At the r2SCAN level, the Σ51(117)[1-10] symmetric tilt GB in fcc Cu (remark: not checked against measurements; the cut leaves faces that lie above the crystal's plain ones) shows a separation work of 3.04 J/m². At the r2SCAN level, the Σ11 (441)/(-2-25)[1-10] asymmetric tilt grain boundary in rock-salt TiN (remark: not checked against measurements) shows a separation work of 3.25 J/m².